Simulation summary

We ran r2SCAN on a 2D slab of YI₃ (at the lattice parameters of NpI₃) and found that its mean electron mass is 0.65 electron masses. We ran r2SCAN-L on HgO in P3₂21 (+1.5% biaxial strain parallel to (101̄0)) and found that its mean electron mass is 1.71 electron masses. When alpha-NiMoO₄ in C2/m (ε_biax = +2.4% in the (100) plane, all other strains zero) is calculated with PBEsol, the mean electron mass is 1.88 electron masses. When InAl5P2As4 in Cm is calculated with mBJ (remark: doubtful), the mean electron mass is 0.37 electron masses. We ran HSE06+D3(BJ) on C₄H₄TlI₃N₂ in P1̄ (uniaxially strained by -0.75% along [010]) (remark: doubtful) and found that its mean electron mass is 1.65 electron masses. When InGa₂Al₃P₆ in P3m1 is calculated with PBEsol (remark: doubtful), the mean electron mass is 0.19 electron masses. When C4H3OsO4P in Cc is calculated with HSE06+D3, the mean electron mass is 3.53 electron masses. When LaYO₃ in Imma (ε_biax = +2% in the (100) plane, all other strains zero) is calculated with PBEsol, the mean electron mass is 0.66 electron masses. We ran r2SCAN on LaSn₂BiO₆ in R3̄ (+1.5% [112̄0] uniaxial strain, lateral dimensions fixed) and found that its mean electron mass is 0.80 electron masses. When Tl₃WO₃F₃ in R3 (P = 4 GPa) is calculated with r2SCAN, the mean electron mass is 0.73 electron masses. We ran r2SCAN+rVV10 on C₇H₈Te in P2₁ and found that its mean electron mass is 1.56 electron masses. We ran HSE06+D3(BJ) on C5H10CdN4O4S2 in P212121 (remark: doubtful) and found that its mean electron mass is 4.86 electron masses. We ran SCC-DFTB+LJ (tight binding) on C26H34N4 in P-1 (remark: doubtful) and found that its mean electron mass is 8.85 electron masses. When Al₄InP₂Sb₃ in Imm2 (uniaxially strained by +1.5% along [001]) is calculated with r2SCAN+rVV10 (remark: doubtful), the mean electron mass is 0.38 electron masses. When monoclinic benzene (C₆H₆) in P2₁/c is calculated with r2SCAN+D3(BJ), the mean electron mass is 1.42 electron masses. We ran r2SCAN on Mg₂ZrTiO₆ in R3 and found that its mean electron mass is 4.71 electron masses. We ran r2SCAN on LaScAl₂O₆ in Imm2 (-0.8% biaxial strain parallel to (001)) and found that its mean electron mass is 1.64 electron masses. When BeO in P4₂/mnm (uniaxially strained by -3% along [100]) is calculated with HSE06, the mean electron mass is 0.58 electron masses. When K₃AsP₂ in C2/c is calculated with LMBJ, the mean electron mass is 2.19 electron masses. We ran mBEEF on KScS₂ in C2 (remark: doubtful) and found that its mean electron mass is 3.35 electron masses. When MgAgScSe3 in Cm (on the lattice of MgAgGaSe3) is calculated with PBEsol, the mean electron mass is 1.59 electron masses. We ran HSE06+D3(BJ) on C₁₀H₆Br₆N₂O₂ in P1̄ and found that its mean electron mass is 1.62 electron masses. When MgYNO in Pca2₁ (at the lattice parameters of MgLaNO) is calculated with mBJ (remark: doubtful), the mean electron mass is 1.24 electron masses. When Y₂AlInN₄ in Cmmm is calculated with r2SCAN, the mean electron mass is 0.13 electron masses. When HfFe₂Ge in Fm3̄m is calculated with HSE06 (remark: doubtful), the mean electron mass is 1.89 electron masses. We ran vdW-DF2 on alpha-KrF₂ in I4/mmm (P = 1.5 GPa) and found that its mean electron mass is 1.05 electron masses. When C₅H₆N₂O₅ in P1̄ is calculated with r2SCAN+D3(BJ) (remark: doubtful), the mean electron mass is 6.15 electron masses. We ran r2SCAN on Sr2AuP in R3m (on the lattice of Ba2AuP) and found that its mean electron mass is 0.47 electron masses. When NaLi₂AcP₂ in P3̄m1 is calculated with SCAN, the mean electron mass is 0.49 electron masses. When Se in C2/c is calculated with r2SCAN+D3(BJ), the mean electron mass is 0.77 electron masses. We ran PBEsol on Cu₂HgSiS₄ in I4̄2m (P = 8 GPa) and found that its mean electron mass is 0.17 electron masses. We ran r2SCAN on Hg₂Be₄S₃Se₃ in P3m1 and found that its mean electron mass is 0.25 electron masses.